Simulation summary

Formula; Space group; Method; Formation energy per atom [eV per atom]
PmCl2F; C2/c, no. 15; DFT (r2SCAN); -3.26
KSiBO4; P31c, no. 159; hybrid DFT (HSE06); -2.61